DFT results

| Crystal | Space group | System | Functional | Remark | net Bader charge on Ge in the ground state [e] | Ge Bader charge variation ΔQ with respect to the perfect lattice [e] |
|---|---|---|---|---|---|---|
| diamond-cubic germanium | Fd-3m | vacancy–indium complex (V_{Ge}–In_{Ge}), at the measured lattice, charge -1, atom: Ge with 3 Ge at 2.46 to 2.49 Å and 1 In at 2.83 Å, 2.2 Å from the defect | r2SCAN | the ground state's spin is unsure | -0.09 | -0.09 |